Simulation summary

formula	symmetry	theory	result
KBaVF6	P3m1, no. 156	r2SCAN+U shifted to the HSE06 gap	n⊥c (λ = 589 nm) 1.56; refractive index for 589 nm light polarised parallel to the c-axis 1.53
LaScS3	Pnma, no. 62	r2SCAN shifted to the HSE06 gap	refractive index along the a axis at 589 nm 2.98; refractive index at 589 nm for light polarized along b 3.05; refractive index for 589 nm light polarised parallel to the c-axis 3.05
Cs2ZnFe3F12	C2/m, no. 12	r2SCAN+U shifted to the HSE06 gap	principal refractive index at 589 nm (13° from b) 1.56; RI at 589 nm (vibration direction 20° from a) 1.57; RI at 589 nm (50° from the c axis) 1.60
Co(H3PO4)2(H2PO4)2	P-1	r2SCAN+U+rVV10 shifted to the HSE06 gap	RI at 589 nm (34° from the c axis) 1.55; principal refractive index at 589 nm (23° from b) 1.59; RI at 589 nm (vibration direction 30° from a) 1.60